{"compound": "Rb2H2Te", "space_group": "C2/c, #15", "method": "HSE", "calculated E_gap [eV]": 3.98}
{"compound": "Sr2IrSi", "space_group": "Amm2, #38", "method": "r²SCAN", "reflectance trough wavelength [nm]": 520, "reflectivity at the dip wavelength [%]": 45}
{"compound": "paramontroseite VO2", "space_group": "Pnma, #62", "method": "r2SCAN+U", "number of electrons in occupied 3d states per V atom": 2.9, "V 3d-band center vs. E_F (occupied states) [eV]": -3.93, "number of electrons in occupied 2p states per O atom": 4.8, "O 2p-band center vs. E_F (occupied states) [eV]": -4.40}
{"compound": "Ca2Ru2Si2C", "space_group": "C2/m, #12", "method": "r²SCAN", "principal EFG component V_zz at the Ca site [×10²¹ V/m²]": -0.50, "asymmetry parameter of the electric field gradient at Ca": 0.02, "absolute value of the nuclear quadrupole coupling constant of calcium [MHz]": 0.490, "highest NQR transition frequency for Ca [MHz]": 0.105, "principal EFG component V_zz at the Ru site [×10²¹ V/m²]": 1.59, "asymmetry parameter of the electric field gradient at Ru": 0.77}